{"compound": "Mn2CuSb3", "space_group": "P-4m2", "method": "r2SCAN meta-GGA", "number of 3d electrons per manganese atom in filled states": 5.7, "E_F-referenced center of mass of the occupied Mn 3d partial DOS [eV]": -3.04, "number of 3d electrons per copper atom in filled states": 9.8, "E_F-referenced center of mass of the occupied Cu 3d partial DOS [eV]": -3.09, "number of 5s electrons per antimony atom in filled states": 1.8, "E_F-referenced center of mass of the occupied Sb 5s partial DOS [eV]": -9.51}
{"compound": "tetragonal Ba₄Au₃Bi", "space_group": "I4/mmm", "method": "r2SCAN meta-GGA", "number of 5p electrons per barium atom in filled states": 6.0, "E_F-referenced center of mass of the occupied Ba 5p partial DOS [eV]": -14.40, "number of 5d electrons per gold atom in filled states": 9.9, "E_F-referenced center of mass of the occupied Au 5d partial DOS [eV]": -4.40, "number of 6s electrons per bismuth atom in filled states": 1.8, "E_F-referenced center of mass of the occupied Bi 6s partial DOS [eV]": -10.42}
{"compound": "tetragonal BaMnCuAs₂", "space_group": "I-4m2", "method": "r2SCAN meta-GGA", "number of 4s electrons per arsenic atom in filled states": 1.8, "E_F-referenced center of mass of the occupied As 4s partial DOS [eV]": -11.06, "number of 4p electrons per arsenic atom in filled states": 4.4, "E_F-referenced center of mass of the occupied As 4p partial DOS [eV]": -2.97}
{"compound": "monoclinic Ti₄Mo₂C₃S₃", "space_group": "C2/c", "method": "r2SCAN meta-GGA", "number of 3d electrons per titanium atom in filled states": 2.8, "E_F-referenced center of mass of the occupied Ti 3d partial DOS [eV]": -3.45, "number of 4d electrons per molybdenum atom in filled states": 5.1, "E_F-referenced center of mass of the occupied Mo 4d partial DOS [eV]": -3.96, "number of 2p electrons per carbon atom in filled states": 3.3, "E_F-referenced center of mass of the occupied C 2p partial DOS [eV]": -4.43}
{"compound": "triclinic ScCoZn₃", "space_group": "P-1", "method": "r2SCAN meta-GGA", "number of 3d electrons per scandium atom in filled states": 2.1, "E_F-referenced center of mass of the occupied Sc 3d partial DOS [eV]": -1.95, "number of 3d electrons per cobalt atom in filled states": 8.1, "E_F-referenced center of mass of the occupied Co 3d partial DOS [eV]": -1.61, "number of 3d electrons per zinc atom in filled states": 10, "E_F-referenced center of mass of the occupied Zn 3d partial DOS [eV]": -7.54}
{"compound": "monoclinic TaNb₆Rh₂", "space_group": "C2/m", "method": "r2SCAN meta-GGA", "number of 5d electrons per tantalum atom in filled states": 3.8, "E_F-referenced center of mass of the occupied Ta 5d partial DOS [eV]": -2.58, "number of 4d electrons per niobium atom in filled states": 4.2, "E_F-referenced center of mass of the occupied Nb 4d partial DOS [eV]": -2.23, "number of 4d electrons per rhodium atom in filled states": 8.2, "E_F-referenced center of mass of the occupied Rh 4d partial DOS [eV]": -3.42}
{"compound": "trigonal BaRuIrO₆", "space_group": "P312", "method": "r2SCAN meta-GGA", "number of 2p electrons per oxygen atom in filled states": 4.9, "barycentre of the filled part of the O 2p band referenced to the valence band edge E_v [eV]": -3.94}
{"compound": "orthorhombic Ni₃Zn₂", "space_group": "Fdd2", "method": "r2SCAN meta-GGA", "number of 3d electrons per nickel atom in filled states": 9.0, "E_F-referenced center of mass of the occupied Ni 3d partial DOS [eV]": -1.68, "number of 3d electrons per zinc atom in filled states": 10, "E_F-referenced center of mass of the occupied Zn 3d partial DOS [eV]": -7.39}
{"compound": "triclinic CaCm(PO₄)₂", "space_group": "P-1", "method": "r2SCAN meta-GGA", "number of 2p electrons per oxygen atom in filled states": 5.0, "E_F-referenced center of mass of the occupied O 2p partial DOS [eV]": -2.73}
{"compound": "monoclinic FeNi₈B₂", "space_group": "C2/m", "method": "r2SCAN meta-GGA", "number of 3d electrons per iron atom in filled states": 6.5, "E_F-referenced center of mass of the occupied Fe 3d partial DOS [eV]": -3.61, "number of 3d electrons per nickel atom in filled states": 8.8, "E_F-referenced center of mass of the occupied Ni 3d partial DOS [eV]": -2.09, "number of 2p electrons per boron atom in filled states": 2.8, "E_F-referenced center of mass of the occupied B 2p partial DOS [eV]": -4.73}
{"compound": "delafossite PdCrO₂", "method": "r2SCAN+U", "number of 4d electrons per palladium atom in filled states": 8.9, "E_F-referenced center of mass of the occupied Pd 4d partial DOS [eV]": -2.43, "number of 3d electrons per chromium atom in filled states": 4.1, "E_F-referenced center of mass of the occupied Cr 3d partial DOS [eV]": -3.30, "number of 2p electrons per oxygen atom in filled states": 5.0, "E_F-referenced center of mass of the occupied O 2p partial DOS [eV]": -5.18}
{"compound": "orthorhombic HfSi₂ (hafnium disilicide)", "space_group": "Fddd", "method": "r2SCAN meta-GGA", "number of 5d electrons per hafnium atom in filled states": 3.4, "E_F-referenced center of mass of the occupied Hf 5d partial DOS [eV]": -2.60, "number of 3p electrons per silicon atom in filled states": 2.7, "E_F-referenced center of mass of the occupied Si 3p partial DOS [eV]": -3.59}
{"compound": "orthorhombic Cs₂P₂Se₆", "space_group": "Immm", "method": "r2SCAN+rVV10", "number of 5p electrons per cesium atom in filled states": 6.0, "barycentre of the filled part of the Cs 5p band referenced to the valence band edge E_v [eV]": -7.60, "number of 3p electrons per phosphorus atom in filled states": 3.0, "number of 4p electrons per selenium atom in filled states": 4.5, "barycentre of the filled part of the Se 4p band referenced to the valence band edge E_v [eV]": -2.00}
{"compound": "monoclinic Co₃RuSb₈", "space_group": "P2/m", "method": "r2SCAN meta-GGA", "number of 5p electrons per antimony atom in filled states": 3.3, "E_F-referenced center of mass of the occupied Sb 5p partial DOS [eV]": -3.35}
{"compound": "monoclinic PdAuZn₄", "space_group": "C2/m", "method": "r2SCAN meta-GGA", "number of 4d electrons per palladium atom in filled states": 9.6, "E_F-referenced center of mass of the occupied Pd 4d partial DOS [eV]": -3.35, "number of 5d electrons per gold atom in filled states": 9.8, "E_F-referenced center of mass of the occupied Au 5d partial DOS [eV]": -5.25, "number of 3d electrons per zinc atom in filled states": 10, "E_F-referenced center of mass of the occupied Zn 3d partial DOS [eV]": -7.77}
{"compound": "monoclinic Yb₄YO(BO₃)₃", "space_group": "Cm", "method": "r2SCAN meta-GGA", "number of 5d electrons per ytterbium atom in filled states": 0.9, "barycentre of the filled part of the Yb 5d band referenced to the valence band edge E_v [eV]": -7.36, "number of 4f electrons per ytterbium atom in filled states": 13.8, "barycentre of the filled part of the Yb 4f band referenced to the valence band edge E_v [eV]": -0.15, "number of 4d electrons per yttrium atom in filled states": 1.2, "barycentre of the filled part of the Y 4d band referenced to the valence band edge E_v [eV]": -7.09}